Simulation summary

Compound, Symmetry, System, Functional, Remark, Result
PuRh3, Pm-3m, +1% biaxial strain in the (110) plane, PET-OMat-S (machine-learned potential), -, E_strained − E_unstrained 2.743 meV atom⁻¹; average in-plane stress (σ_xx + σ_yy)/2 (tensile > 0) 2.696 GPa
La2MgSiO6, R-3, under biaxial strain of -2.4% in the (0001) plane, r2SCAN, -, E_strained − E_unstrained 16.62 meV atom⁻¹; average in-plane stress (σ_xx + σ_yy)/2 (tensile > 0) -10.12 GPa
InTi2N MAX phase, -, under biaxial strain of +0.8% in the (10-10) plane, PET-MAD-S 1.6 (machine-learned potential), -, E_strained − E_unstrained 1.400 meV atom⁻¹; average in-plane stress (σ_xx + σ_yy)/2 (tensile > 0) 2.003 GPa
Ti3Co3Ge2Si, P-62m, -3% uniaxial strain along [11-20], PET-OMat-S (machine-learned potential), -, E_strained − E_unstrained 7.901 meV atom⁻¹; applied uniaxial stress (σ > 0 for tension) -6.298 GPa
Nb2La2BaO9, I4/mmm, under uniaxial strain of -1% in the [100] direction, PET-MAD-S 1.6+D3(BJ) (machine-learned potential), -, E_strained − E_unstrained 1.038 meV atom⁻¹; applied uniaxial stress (σ > 0 for tension) -2.409 GPa
NbP2 (niobium diphosphide), C2/m, under biaxial strain of +2% in the (001) plane, r2SCAN+D3(BJ)-ATM, -, E_strained − E_unstrained 11.83 meV atom⁻¹; average in-plane stress (σ_xx + σ_yy)/2 (tensile > 0) 5.364 GPa
Bi2Ge2O7, Fd-3m, under uniaxial strain of +2.4% in the [001] direction, PBEsol, -, E_strained − E_unstrained 4.566 meV atom⁻¹; applied uniaxial stress (σ > 0 for tension) 5.312 GPa
cubic Hf3N4, I-43d, +1.5% biaxial strain in the (110) plane, r2SCAN, -, E_strained − E_unstrained 5.505 meV atom⁻¹; average in-plane stress (σ_xx + σ_yy)/2 (tensile > 0) 5.144 GPa
TbCuAs2, P4/nmm, +0.75% biaxial strain in the (001) plane, SevenNet-l3i5 (machine-learned potential), -, E_strained − E_unstrained 0.898 meV atom⁻¹; average in-plane stress (σ_xx + σ_yy)/2 (tensile > 0) 1.001 GPa
NaBaHgBi, F-43m, +0.5% biaxial strain in the (111) plane, PET-OMAD-S (machine-learned potential), -, E_strained − E_unstrained 0.247 meV atom⁻¹; average in-plane stress (σ_xx + σ_yy)/2 (tensile > 0) 0.227 GPa
L10 iron platinum, P4/mmm, shear strain of +3% between the [110] and [001] directions, MEAM (force field), -, E_strained − E_unstrained 4.001 meV atom⁻¹; stress in shear 3.209 GPa
Ca2PdAu3In2, P3m1, +2% biaxial strain in the (0001) plane, MACE-MPA-0 (machine-learned potential), -, E_strained − E_unstrained 6.576 meV atom⁻¹; average in-plane stress (σ_xx + σ_yy)/2 (tensile > 0) 2.269 GPa
Al5NiCoTi4, Pm, under biaxial strain of -2% in the (010) plane, HSE06, doubtful, E_strained − E_unstrained 9.019 meV atom⁻¹
MoMgF6, P-31c, "under biaxial strain of +1.6% in the (0001) plane, other dimensions fixed", CHGNet 0.3.0 (machine-learned potential), -, E_strained − E_unstrained 1.388 meV atom⁻¹; average in-plane stress (σ_xx + σ_yy)/2 (tensile > 0) 0.901 GPa
La2FeAlO6, C2/m, +1% biaxial strain in the (001) plane, MACE-MPA-0 (machine-learned potential), -, E_strained − E_unstrained 2.238 meV atom⁻¹; average in-plane stress (σ_xx + σ_yy)/2 (tensile > 0) 2.992 GPa
SnHf2S5Se, P3m1, "under biaxial strain of +3% in the (0001) plane, other dimensions fixed", PET-OMat-S+D3(BJ) (machine-learned potential), -, E_strained − E_unstrained 19.99 meV atom⁻¹; average in-plane stress (σ_xx + σ_yy)/2 (tensile > 0) 4.439 GPa
6H-zinc sulfide, P6_3mc, under uniaxial strain of -1.5% in the [11-20] direction, Stillinger-Weber (force field), -, E_strained − E_unstrained 0.996 meV atom⁻¹; applied uniaxial stress (σ > 0 for tension) -1.188 GPa
NaCl-type gallium nitride, -, under biaxial strain of +1.5% in the (110) plane, GFN1-xTB (tight binding), -, E_strained − E_unstrained 3.297 meV atom⁻¹; average in-plane stress (σ_xx + σ_yy)/2 (tensile > 0) 3.026 GPa
Co2Fe5, C2/m, "uniaxially strained by +3% along [010], zero transverse strain", EAM (force field), -, E_strained − E_unstrained 7.093 meV atom⁻¹; applied uniaxial stress (σ > 0 for tension) 6.490 GPa
Pd5Fe3, P4/mmm, under uniaxial strain of -2.4% in the [100] direction, PET-OMat-S (machine-learned potential), -, E_strained − E_unstrained 8.836 meV atom⁻¹; applied uniaxial stress (σ > 0 for tension) -6.936 GPa
Zn2Mg2HgSeTe4, Cm, under biaxial strain of +1% in the (010) plane, PET-OMAD-S (machine-learned potential), -, E_strained − E_unstrained 1.366 meV atom⁻¹; average in-plane stress (σ_xx + σ_yy)/2 (tensile > 0) 0.724 GPa
AgNi3Al4, P-4m2, under uniaxial strain of +0.8% in the [001] direction, EAM (force field), -, E_strained − E_unstrained 0.185 meV atom⁻¹; applied uniaxial stress (σ > 0 for tension) 0.515 GPa
B4SbAsP2, Pm, shear strain of +4.5% between the [010] and [001] directions, MACE-MPA-0 (machine-learned potential), -, E_strained − E_unstrained 4.587 meV atom⁻¹; stress in shear 2.370 GPa
Hf2Mg2SbAs, Cmcm, under biaxial strain of -1% in the (001) plane, PET-OMat-S (machine-learned potential), -, E_strained − E_unstrained 2.134 meV atom⁻¹; average in-plane stress (σ_xx + σ_yy)/2 (tensile > 0) -1.585 GPa
ordered Sn0.6Ge0.4, Cm, shear strain of +3.6% between the [100] and [010] directions, PET-MAD-S 1.6 (machine-learned potential), -, E_strained − E_unstrained 1.697 meV atom⁻¹; stress in shear 0.610 GPa
SnSiGeO6, P1, under biaxial strain of +1.6% in the (010) plane, PET-MAD-S 1.6 (machine-learned potential), -, E_strained − E_unstrained 1.272 meV atom⁻¹; average in-plane stress (σ_xx + σ_yy)/2 (tensile > 0) 0.820 GPa
GaIn7Se4S4, P3m1, under biaxial strain of +1.5% in the (0001) plane, rev-vdW-DF2, -, E_strained − E_unstrained 2.912 meV atom⁻¹; average in-plane stress (σ_xx + σ_yy)/2 (tensile > 0) 1.133 GPa
AgPd4, R-3m, under uniaxial strain of -1% in the [11-20] direction, EAM (force field), -, E_strained − E_unstrained 0.657 meV atom⁻¹; applied uniaxial stress (σ > 0 for tension) -1.431 GPa
C4H8N2O4, C2/m, shear strain of +3.6% between the [100] and [010] directions, rVV10, -, E_strained − E_unstrained 0.436 meV atom⁻¹; stress in shear 0.416 GPa
VTa2HfC3, R3m, under biaxial strain of -2% in the (0001) plane, MACE-MPA-0 (machine-learned potential), -, E_strained − E_unstrained 16.86 meV atom⁻¹; average in-plane stress (σ_xx + σ_yy)/2 (tensile > 0) -11.50 GPa
AgAu5Sb, P4/mmm, under biaxial strain of -4.5% in the (100) plane, r2SCAN, doubtful, E_strained − E_unstrained 22.89 meV atom⁻¹
BaScRhO6, P-31c, -2% biaxial strain in the (0001) plane, PBEsol, doubtful, E_strained − E_unstrained 8.157 meV atom⁻¹; average in-plane stress (σ_xx + σ_yy)/2 (tensile > 0) -2.869 GPa